DFT results

Formula	System	Method	Remark	⁷¹Ga C_Q [MHz]
low-density non-crystalline InGaZnO$_{4}$ (mass density 5.53 g/cm³)	Ga atom (bonded to 4 O; 3.74 Å from the defect) at interstitial H (charge +1; as a hydroxyl; nearest metals Zn at 2.5 Å, Ga at 2.5 Å, Zn at 2.5 Å, Ga at 2.7 Å and Zn at 3.0 Å)	LAK on r²SCAN geometries	such values missed their lab check; a learned potential made the glass	21.6